Calculated properties

Formula, Symmetry, Case, Theory, Remark, Result
bare ruthenium(0001), -, "reaction Ru(PhEt)(Et-chd) → Ru(PhEt)* + Et-chd* (Ru(PhEt)(Et-chd) = (1-ethyl-1,4-cyclohexadiene)(ethylbenzene)ruthenium) at a full inhibitor layer of trimethoxy(propyl)silane (bound by Si(nPr)(OMe)3 → SiC6H15O3* + ½ H2; 1.9 per nm²), surface cell area 1.57 nm², p = 10 Pa", transition-state theory on rev-vdW-DF2//r²SCAN+rVV10, "not checked against measurements; a by-product's leaving isn't counted; a higher saddle may lie on the way; a spectator ligand has slipped on or left its metal; from a constrained structure, not a true saddle; the inhibitors move aside, over an unknown barrier; the product can fall back, so it assumes a further step that takes 1 s; with estimated vibrations", "log10 of the site-normalized net reaction rate in s⁻¹ at 150 °C, with competing channels neglected -27.3; log10 of the site-normalized net reaction rate in s⁻¹ at 250 °C, with competing channels neglected -22.1; log10 of the site-normalized net reaction rate in s⁻¹ at 350 °C, with competing channels neglected -18.8"
monoclinic HfO2, -, "vacancy on the O sublattice, charge -2, spin 1, on the O site with 4 Hf at a mean 2.20 Å, about C1 symmetry, nucleus: Hf with 6 O at 2.05 to 2.29 Å, 3.3 Å from the atom with the most spin", hybrid DFT (HSE06), "hardly checked against measurements for such a metal; the ground state is unsure; the orbital term is left out, and may be large; the isotropic part lacks core polarization", ¹⁷⁷Hf HFC principal value Aii (lowest in magnitude) -2.22 MHz; ¹⁷⁷Hf HFC principal value Aii (second largest in magnitude) -5.26 MHz; principal component of A(¹⁷⁷Hf) with the largest absolute value -8.34 MHz
the gas-phase ion-pair formation e⁻ + MnF4 → MnF3⁺ + F⁻ + e⁻, -, -, CCSD(T)//ωB97X-D3(BJ), not checked against measurements; some of this molecule's thresholds have a large triples correction, thermochemical reaction threshold ΔE(0 K) 10.83 eV
"a-Si3N4 with mixed NH2/NH termination (restructured, 0.9 NH2 groups/nm² exchanged for Cl)", -, cell area 1.16 nm², r²SCAN+rVV10, one patch of a glass that a learned potential made, "q_Si from Bader analysis before modification, averaged over surface Si that will bond to 1 added Cl 3.19 e; mean QTAIM (Bader) atomic charge of surface Si in the modified surface, 1 added Cl attached 3.15 e; average backbond length to N before the modification for surface Si bound to 1 of the added Cl (intact backbonds only) 1.757 Å; dbb(Si–N), mean over intact back bonds, after modification, surface Si bonded to 1 added Cl 1.741 Å"
gaseous RuH(PF3), -, name: hydrido(trifluorophosphine)ruthenium, CCSD(T)//ωB97X-D3(BJ), not checked against measurements, vertical ionisation energy (VIE) 8.21 eV; adiabatic ionization potential 7.87 eV; EA_v 0.96 eV; AEA 1.30 eV; VDE of the anion 2.38 eV
unsupported (01-12) slab of corundum-type α-Al2O3 (space group R-3c) containing 8 cation layers, -, "planes indexed in a 4.8 Å × 4.8 Å × 13.0 Å cell, peroxide-type O adatom coverage of 1 per 24 Å² cell on each face", LDA on r²SCAN+rVV10 geometries, not checked against measurements, "surface formation energy (mean of both faces, relative to the crystal and free O2 at 0 K) 2.56 J/m2; energy with respect to the bulk α phase (corundum, R-3c) and gas-phase O2 at 0 K 484.7 meV per cation; surface peroxide formation energy E_f per extra O atom (bare slab reference, O2 reservoir, negative if favorable) 0.792 eV; absolute difference in E_vac between the top and bottom surfaces 0.00 eV"
BN, F-43m, "interstitial H, charge +1, no free-carrier scattering", PBEsol (partly with r²SCAN force constants) + T-matrix and Boltzmann transport, "the same calculation in r2SCAN missed its lab check on dopants that give free carriers; the defect's scattering is probably a little low; from a small supercell, whose images affect the defect strongly; rough, as an atom is too loosely held to be harmonic", phonon thermal conductivity at 300 K and a defect density of 1 × 10¹⁷ cm⁻³ 867 W/m-K; κ_lat(300 K) at a defect concentration of 1×10¹⁸ cm⁻³ 854 W/m-K; lattice thermal conductivity at 300 K for a defect concentration of 1 × 10¹⁹ cm⁻³ 762 W/m-K; κL at 300 K with 1 × 10²⁰ defects/cm³ 469 W/m-K; lattice thermal conductivity at 300 K for a defect concentration of 1 × 10²¹ cm⁻³ 170 W/m-K
amorphous InGaZnO4 (cooled at 270 K/ps), -, "O atom (bonded to 2 Ga and 1 Zn; 2.54 Å from the defect) at interstitial H (charge -1; as a hydroxyl; nearest metals Zn at 2.5 Å, In at 2.7 Å, Ga at 2.9 Å, In at 3.0 Å and In at 3.0 Å)", DFT (r2SCAN), "such values missed their lab check; a learned potential made the glass; it may ionize in a larger cell; metals trap two of the electrons, and in HSE06 such forms are almost never as stable as charge +1", nuclear quadrupole coupling constant C_Q of ¹⁷O 5.30 MHz; ηQ 0.34
amorphous In-Zn mixed oxide with a molar In-to-Zn ratio of 1:1, -, "O atom (bonded to 4 In; 3.19 Å from the defect) at interstitial H (charge -1; as a hydroxyl; nearest metals In at 2.6 Å, Zn at 2.6 Å, In at 2.6 Å, Zn at 2.7 Å and In at 2.9 Å)", LAK on r²SCAN geometries, "such values missed their lab check; a learned potential made the glass; it may ionize in a larger cell; metals trap two of the electrons, and in HSE06 such forms are almost never as stable as charge +1", nuclear quadrupole coupling constant C_Q of ¹⁷O -2.43 MHz
"Mo(CH3NCH2) adsorbate on Mo5Si3(110), Si-terminated", -, -, r²SCAN+rVV10//rev-vdW-DF2, the same calculation in rev-vdW-DF2 missed its lab check, "E_f (vs. Mo(s), CH4(g), NH3(g), H2(g)) 2.66 eV"
gas-phase reaction TiF3(OH) → TiF3 + OH, -, -, a collision-limit estimate on ωB97M(2)//PBE0-D3(BJ), not checked against measurements, log10 of an upper bound on the high-pressure rate constant in s⁻¹ at 200 °C -31.9; log10 of an upper bound on the high-pressure rate constant in s⁻¹ at 300 °C -23.4; log10 of an upper bound on the high-pressure rate constant in s⁻¹ at 400 °C -17.4
a-In–Ga–Zn–O with cation ratio In:Ga:Zn = 1:2:1, -, "12 non-hydroxyl O atoms (those within 4 Å of the defect) at interstitial H (charge -1; as a hydroxyl; nearest metals Ga at 2.3 Å, In at 2.5 Å, Ga at 2.6 Å, In at 2.8 Å and Ga at 2.9 Å)", DFT (r2SCAN), "not checked against measurements; a learned potential made the glass; it may ionize in a larger cell; metals trap two of the electrons, and in HSE06 such forms are almost never as stable as charge +1; includes a lasting rearrangement of the glass; without the cell's charged background, about 0.2 eV higher per unit of positive charge", mean initial-state O 1s core-level shift (CLS) in binding energy vs. the same atoms without the defect -0.12 eV
threefold-coordinated N with a dangling bond (bonded to three Ga) near Si3N4/Al0.25Ga0.75N interfaces on polar Al0.25Ga0.75N faces, -, "0.9 Å into the Al0.25Ga0.75N from interface 2, the N face, (000-1), of Al0.25Ga0.75N against Si3N4, total charge 0, reaction: N• + H2 → N-H + H", DFT (r2SCAN), "one path at one site in one model; the released atom ends up bonded, not free; the start is hardly a minimum; only H's modes are counted; not checked against measurements", "ZPE correction to the forward barrier (H) -0.042 eV; forward-barrier shift from zero-point motion with deuterium -0.029 eV; ΔE_ZPE,rev (H) -0.141 eV; change in reverse barrier height due to zero-point energy, D case -0.100 eV; ΔZPE of reaction for H 0.099 eV; zero-point energy contribution to ΔE of reaction, with deuterium 0.070 eV"
"breaking of the In-N bond in a cluster model of InN, In(OH)2(H2O)-NHIn(OH)2(H2O), on reaction with HF2⁻ in the aqueous phase", -, "3 added explicit waters, c(etchant) = 1 mol/L, via initial addition of the new group to the metal", ωB97M-V/SMD//B3LYP-D4, "this method missed its lab check; includes the metal's uptake of water; the metal may hold too few waters; forms with a further bridge, which can be much lower, were left out", "relative electronic energy of the pre-reactive complex (separated reactants set to zero) -121.2 kJ/mol; TS1 electronic energy relative to the free reactants (In-F bond forms) -96.0 kJ/mol; first-intermediate electronic energy (after the metal binds a new group other than water, before bond cleavage) referenced to the reactants at infinite separation -148.5 kJ/mol; relative electronic energy of TS2 (In–F bond forming, separated reactants = 0) -102.2 kJ/mol; IM2 electronic energy vs. isolated reactants (non-water ligand added to metal, target bond unbroken) -157.1 kJ/mol; ΔE(TS3, In–N cleavage) relative to isolated reactants -79.4 kJ/mol"
α-cristobalite SiO2(101) slab with single (Q3) silanols at a coverage of 4.9 nm⁻², -, "Hf atom (in Cl2Hf; bonded to 2 Cl, and to 2 O of the surface) of the adsorbed product of the step O-H* + O-HfCl3* → (O)2HfCl2* + HCl (earlier: HfCl4 binds at O-H and loses Cl as HCl), surface coverage 0.61 nm⁻²", PBEsol ΔSCF on r²SCAN+rVV10 geometries, "its lab check passed, but had no case like this; its calibration, in a metal, may not carry over; the product may have lower forms; less sure for a transition metal in a compound", "Hf 4f7/2 core ionization energy (relative to the vacuum level of the surface with no adsorbate, calibrated using one experimental peak) 22.91 eV"
diamond-cubic Ge, -, "Al–P complex (Al(Ge)–P(Ge)), at the measured lattice, charge 0, atom: Al with 1 P at 2.41 Å and 3 Ge at 2.45 to 2.46 Å, part of the defect", DFT (r2SCAN), -, ground-state Bader charge of Al 1.88 e
gas-phase ion-pair formation e⁻ + SnMe2(OMe) → SnMe(OMe)⁺ + CH3⁻ + e⁻, -, -, CCSD(T)//ωB97X-D3(BJ), not checked against measurements, thermochemical reaction threshold ΔE(0 K) 9.29 eV
Si–O scission by aqueous F⁻ in borosilicate glass modeled as the Si(OH)3–OB(OH)2 cluster, -, "with 3 extra explicit water molecules and 1 M etchant, via an associative route", r²SCAN-D4/SMD//B3LYP-D4, this method missed its lab check; the change with temperature is unreliable, lg(k/s⁻¹) per bond from Eyring theory at 80 °C and c(etchant) = 1 mol/L 5.6
bare W(110), -, "reaction HfCp2Me2 → Hf(C5H5)2Me* + Me* (HfCp2Me2 = bis(cyclopentadienyl)dimethylhafnium) at a full inhibitor layer of ethanol (bound by EtOH → C2H5O* + ½ H2; 6.7 per nm²), 1.48 nm² cell, gas at 10 Pa", transition-state theory on r²SCAN+rVV10, "not checked against measurements; a product has no bond to the surface, and might desorb; its electronic state is in doubt; the inhibitors move aside, over an unknown barrier; with estimated vibrations", "log10 of the site-normalized net reaction rate in s⁻¹ at 150 °C, with competing channels neglected -37.2; log10 of the site-normalized net reaction rate in s⁻¹ at 250 °C, with competing channels neglected -30.9; log10 of the site-normalized net reaction rate in s⁻¹ at 350 °C, with competing channels neglected -26.5"
"clean Si(001)-(2×1) surface, εxx = εyy = +3.0%", -, "reaction Sb (second layer) + Si (top layer) → Sb (top layer) + Si (second layer) (direct exchange between the top two layers; the two bonded atoms swap places directly, with no adatom or vacancy to help), surface supercell of 2.51 nm²", HSE06-D3(BJ)//r²SCAN+rVV10, not checked against measurements; a bare dimer is flat rather than buckled in some state; its electronic state is in doubt; on this stretched face a flat dimer may be lower, energy barrier 0.95 eV; activation energy of the reverse reaction 1.85 eV
a free-standing (001) film of 2 cation layers cut from polar orthorhombic (Pca21) ZrO2, -, "polar axis c, with 1 × (OH⁻ added on the positive face and H⁺ added on the negative face) per 27 Å² cell", PBEsol on r²SCAN+rVV10 geometries, not checked against measurements, E(parent bulk) − E(monoclinic P21/c bulk) 52.3 meV per cation
amorphous In-Ga-Zn oxide (In:Ga:Zn = 1:1:2), -, "In atom (neighbours O at 2.12, 2.14, 2.22, 2.28 and 2.32 Å; nearest metal Zn at 2.93 Å; 2.12 Å from the defect) with the most spin in its sphere at an O vacancy (charge +1; the missing O was bonded to 2 In and 2 Zn; nearest metals Zn at 2.0 Å, In at 2.1 Å, In at 2.3 Å, Zn at 2.5 Å and In at 3.2 Å)", LAK on r²SCAN geometries, a learned potential made the glass; this form is never the stable one in HSE06, spin-up minus spin-down s-electron count in the atomic PAW sphere 0.059 electrons; np↑ − np↓ within the atomic PAW sphere 0.041 electrons; spin-up minus spin-down d occupation in the atom's PAW sphere 0.004 electrons
lone Bi atom on a substrate-free pristine GaS single layer, -, -, RPBE on r²SCAN+rVV10 geometries, not checked against measurements; assumes that the spin changes freely, through-sheet diffusion barrier from where the atom lands 3.58 eV
free pair of neutral titanium and niobium atoms, -, "lowest-energy state found, with respect to the isolated atoms", scalar-relativistic MP2, not checked against measurements, V(r = 0.9 Å) 176.5 eV; V(r = 1 Å) 105.9 eV; V(r = 1.1 Å) 62.65 eV; V(r = 1.2 Å) 35.66 eV